[DFT-PBE] YSc6AlN8 (space group Pmm2), +4.5% shear strain between [001] and [100]: average nearest-neighbor distance = 2.175 Å, minimum first-shell distance around Y = 2.282 Å, distance from Y to its farthest first-shell neighbor = 2.398 Å